1. amorphous In-Ga-Zn oxide (In:Ga:Zn = 1:2:1), In atom (neighbours O at 2.13, 2.15, 2.22, 2.36 and 2.64 Å; H at 1.70 Å; nearest metal Zn at 2.87 Å; 1.7 Å from the defect) at interstitial H (charge -1; as H on metal; nearest metals In at 1.7 Å, Ga at 2.5 Å, Ga at 3.1 Å, Ga at 3.1 Å and In at 3.2 Å): HSE06 ΔSCF on r²SCAN geometries (remark: not checked against measurements; a learned potential made the glass; usually not the lowest form at this charge; without the cell's charged background, about 0.2 eV higher per unit of positive charge) ΔEB(In 3d) with respect to the pristine-film In average -0.33 eV
2. a-InZnO (In:Zn = 1:5), metal with a share of the trapped electrons at interstitial H (charge -1; with two electrons trapped on metals): r²SCAN ΔSCF (remark: not checked against measurements; a learned potential made the glass; without the cell's charged background, about 0.2 eV higher per unit of positive charge; most sites may ionize in a larger cell; most sites include a lasting rearrangement of the glass; most sites are probably less stable than at charge +1) mean In 3d core-level binding-energy shift over 14 In sites (relative to the In mean in the defect-free film) -0.54 eV, lowest In 3d chemical shift from the mean indium binding energy in the defect-free film (14 sites where the atom is indium) -0.94 eV, In 3d core-level binding energy shift relative to the In average in the defect-free film (maximum over 14 sites where the atom is In) 0.05 eV, mean In 3d core-level binding-energy shift over the 7 sites bonded to 3 O (relative to the In mean in the defect-free film) -0.48 eV, mean In 3d core-level binding-energy shift over the 6 sites bonded to 4 O (relative to the In mean in the defect-free film) -0.61 eV
3. amorphous InGaZnO4 (cooled at 3 K/ps), In atom (neighbours O at 2.04, 2.07, 2.10, 2.24, 2.30 and 2.62 Å; nearest metal Ga at 2.95 Å; 3.1 Å from the defect) at interstitial H (charge +1; as a hydroxyl; nearest metals Ga at 2.5 Å, In at 2.7 Å, Ga at 2.9 Å, In at 3.1 Å and Zn at 3.1 Å): HSE06 ΔSCF on r²SCAN geometries (remark: not checked against measurements; a learned potential made the glass; without the cell's charged background, about 0.2 eV higher per unit of positive charge) ΔEB(In 3d) with respect to the pristine-film In average 0.11 eV
4. amorphous multicomponent oxide with In, Ga and Zn cations in a mole ratio of 2:1:3, metal atom (of those within 4 Å) whose 1s level changes most at an O vacancy (charge +2): HSE06 ΔSCF on r²SCAN geometries (remark: not checked against measurements; a learned potential made the glass; without the cell's charged background, about 0.2 eV higher per unit of positive charge; some sites include a lasting rearrangement of the glass) mean In 3d core-level binding-energy shift over 13 In sites (relative to the In mean in the defect-free film) 0.41 eV, lowest In 3d chemical shift from the mean indium binding energy in the defect-free film (13 sites where the atom is indium) -0.06 eV, In 3d core-level binding energy shift relative to the In average in the defect-free film (maximum over 13 sites where the atom is In) 1.46 eV, mean In 3d core-level binding-energy shift over the 3 sites bonded to 4 O (relative to the In mean in the defect-free film) 0.38 eV, mean In 3d core-level binding-energy shift over the 8 sites bonded to 5 O (relative to the In mean in the defect-free film) 0.26 eV, mean Zn 2p core-level binding-energy shift over 17 Zn sites (relative to the Zn mean in the defect-free film) 0.43 eV
5. amorphous In-Ga-Zn oxide (In:Ga:Zn = 1:4:1), In atom (with a share of the trapped electrons; neighbours O at 2.09, 2.14, 2.31 and 2.47 Å; nearest metal Ga at 2.91 Å; 2.96 Å from the defect) at interstitial H (charge -1; as a hydroxyl; nearest metals Ga at 2.4 Å, In at 2.4 Å, Ga at 2.5 Å, Zn at 2.6 Å and Ga at 2.7 Å): r²SCAN ΔSCF (remark: not checked against measurements; a learned potential made the glass; metals trap two of the electrons, and in HSE06 such forms are almost never as stable as charge +1; without the cell's charged background, about 0.2 eV higher per unit of positive charge) ΔEB(In 3d) with respect to the pristine-film In average -0.33 eV
6. amorphous In-Ga oxide (In:Ga = 3:1), In atom (with a share of the trapped electrons; neighbours O at 2.12, 2.18, 2.19, 2.22 and 2.29 Å; nearest metal In at 3.07 Å; 2.4 Å from the defect) at an O vacancy (charge 0; the missing O was bonded to 4 In; nearest metals In at 1.7 Å, In at 2.2 Å, In at 2.4 Å, In at 2.8 Å and In at 3.3 Å): r²SCAN ΔSCF (remark: not checked against measurements; a learned potential made the glass; it may ionize in a larger cell) ΔEB(In 3d) with respect to the pristine-film In average -0.30 eV
7. amorphous multicomponent oxide with In, Ga and Zn cations in a mole ratio of 10:1:1, In atom (with a share of the trapped electrons; neighbours O at 2.00, 2.17, 2.30 and 2.65 Å; nearest metal In at 2.88 Å; 4.3 Å from the defect) at interstitial H (charge -1; as a hydroxyl; nearest metals In at 2.7 Å, In at 2.8 Å, In at 2.8 Å, In at 3.0 Å and In at 3.0 Å): HSE06 ΔSCF on r²SCAN geometries (remark: not checked against measurements; a learned potential made the glass; metals trap two of the electrons, and in HSE06 such forms are almost never as stable as charge +1; includes a lasting rearrangement of the glass; without the cell's charged background, about 0.2 eV higher per unit of positive charge) ΔEB(In 3d) with respect to the pristine-film In average -0.06 eV
8. amorphous In-Ga-Zn oxide (In:Ga:Zn = 4:1:1), In atom (with a share of the trapped electrons; neighbours O at 2.10, 2.12, 2.21 and 2.25 Å; H at 2.35 Å; nearest metal In at 2.99 Å; 1.93 Å from the defect) at an O vacancy with one H 2.5 Å away (charge -1; as H on metal; the missing O was bonded to 4 In; the metals nearest to the vacant site are In at 1.9 Å, In at 2.0 Å, In at 2.0 Å, In at 2.4 Å and In at 3.7 Å): r²SCAN ΔSCF (remark: not checked against measurements; a learned potential made the glass; the structure isn't a minimum in HSE06; it may ionize in a larger cell; metals trap two of the electrons, and in HSE06 such forms are almost never as stable as charge +1; includes a lasting rearrangement of the glass; without the cell's charged background, about 0.2 eV higher per unit of positive charge) ΔEB(In 3d) with respect to the pristine-film In average -0.07 eV
9. a-InZnO (In:Zn = 1:1), In atom (neighbours O at 2.13, 2.15, 2.21, 2.22 and 2.28 Å; H at 1.93 Å; nearest metal Zn at 3.13 Å; 1.92 Å from the defect) at an O vacancy holding one H (charge +1; as H on metal; the missing O was bonded to 3 In; nearest metals In at 1.9 Å, In at 2.3 Å, In at 2.6 Å, Zn at 3.3 Å and Zn at 3.3 Å): LAK ΔSCF on r²SCAN geometries (remark: not checked against measurements; a learned potential made the glass; includes a lasting rearrangement of the glass; without the cell's charged background, about 0.2 eV higher per unit of positive charge) ΔEB(In 3d) with respect to the pristine-film In average -0.12 eV
10. a-HfO2 on a-InGa3Zn2O8, In atom (bonded to 5 O at 2.04 to 2.34 Å; 2.9 Å from the defect's centre; 3.6 Å into the amorphous InGa3Zn2O8 from the interface) at C on O's site with added H (charge +7; 2.9 Å into the amorphous InGa3Zn2O8 from the interface) in a stack: r²SCAN ΔSCF on HSE06 geometries (remark: atoms' shifts narrowly missed their lab check; one small model of the interface; includes a wider rearrangement of the stack; an unsure alignment; atoms move off their sites) indium 3d binding energy minus its average over the interior of the amorphous InGa3Zn2O8 lacking the defect 0.68 eV
11. amorphous In-Ga oxide (In:Ga = 2:1), In atom (with a share of the trapped electrons; neighbours O at 2.12, 2.19, 2.26, 2.45 and 2.65 Å; nearest metal Ga at 2.79 Å; 1.64 Å from the defect) at an O vacancy (charge 0; the missing O was bonded to 2 In and 1 Ga; nearest metals In at 1.6 Å, Ga at 1.7 Å, In at 2.6 Å, In at 3.3 Å and In at 3.6 Å): LAK ΔSCF on r²SCAN geometries (remark: not checked against measurements; a learned potential made the glass) ΔEB(In 3d) with respect to the pristine-film In average -0.02 eV
12. am-In2O3, In atom (neighbours O at 2.08, 2.19, 2.20, 2.24 and 2.29 Å; H at 1.90 Å; nearest metal In at 3.18 Å; 1.9 Å from the defect) at interstitial H (charge -1; as H on metal; nearest metals In at 1.9 Å, In at 2.0 Å, In at 2.9 Å, In at 3.3 Å and In at 3.4 Å): LAK ΔSCF on r²SCAN geometries (remark: not checked against measurements; a learned potential made the glass; the structure isn't a minimum in HSE06; usually not the lowest form at this charge; without the cell's charged background, about 0.2 eV higher per unit of positive charge) ΔEB(In 3d) with respect to the pristine-film In average -0.24 eV
13. amorphous multicomponent oxide with In, Ga and Zn cations in a mole ratio of 3:1:2, In atom (neighbours O at 2.14, 2.23, 2.24, 2.24 and 2.42 Å; H at 1.81 Å; nearest metal Zn at 3.01 Å; 1.8 Å from the defect) at an O vacancy with one H 2.1 Å away (charge -1; as H on metal; the missing O was bonded to 3 In; the metals nearest to the vacant site are In at 1.8 Å, In at 2.1 Å, In at 2.5 Å, In at 3.7 Å and In at 3.7 Å): LAK ΔSCF on r²SCAN geometries (remark: not checked against measurements; a learned potential made the glass; the structure isn't a minimum in HSE06; it may ionize in a larger cell; metals trap two of the electrons, and in HSE06 such forms are almost never as stable as charge +1; without the cell's charged background, about 0.2 eV higher per unit of positive charge) ΔEB(In 3d) with respect to the pristine-film In average -0.11 eV
14. a-InZnO (In:Zn = 1:3), In atom (with a share of the trapped electrons; neighbours O at 2.19, 2.23, 2.28, 2.35 and 2.39 Å; nearest metal Zn at 2.67 Å; 1.93 Å from the defect) at an O vacancy holding one H (charge -1; as H on metal; the missing O was bonded to 2 In and 2 Zn; nearest metals Zn at 1.9 Å, In at 1.9 Å, Zn at 2.1 Å, In at 2.4 Å and Zn at 2.7 Å): LAK ΔSCF on r²SCAN geometries (remark: not checked against measurements; a learned potential made the glass; it may ionize in a larger cell; metals trap two of the electrons, and in HSE06 such forms are almost never as stable as charge +1; without the cell's charged background, about 0.2 eV higher per unit of positive charge) ΔEB(In 3d) with respect to the pristine-film In average -0.41 eV
15. amorphous multicomponent oxide with In, Ga and Zn cations in a mole ratio of 5:1:3, In atom (with a share of the trapped electrons; neighbours O at 2.09, 2.17, 2.28 and 2.35 Å; nearest metal In at 2.76 Å; 1.84 Å from the defect) at an O vacancy with one H 2.4 Å away (charge -1; as H on metal; the missing O was bonded to 2 In, 1 Ga and 1 Zn; the metals nearest to the vacant site are In at 1.5 Å, In at 1.8 Å, Zn at 2.6 Å, Ga at 2.9 Å and Zn at 3.7 Å): HSE06 ΔSCF on r²SCAN geometries (remark: not checked against measurements; a learned potential made the glass; it may ionize in a larger cell; metals trap two of the electrons, and in HSE06 such forms are almost never as stable as charge +1; without the cell's charged background, about 0.2 eV higher per unit of positive charge) ΔEB(In 3d) with respect to the pristine-film In average -0.52 eV
16. amorphous In-Ga oxide (In:Ga = 1:2), In atom (with a share of the trapped electrons; neighbours O at 2.12, 2.21, 2.23, 2.34 and 2.41 Å; nearest metal In at 2.78 Å; 2.61 Å from the defect) at interstitial H (charge -1; as a hydroxyl; nearest metals Ga at 2.4 Å, Ga at 2.6 Å, In at 2.6 Å, Ga at 2.7 Å and In at 3.0 Å): r²SCAN ΔSCF (remark: not checked against measurements; a learned potential made the glass; metals trap two of the electrons, and in HSE06 such forms are almost never as stable as charge +1; without the cell's charged background, about 0.2 eV higher per unit of positive charge) ΔEB(In 3d) with respect to the pristine-film In average -0.28 eV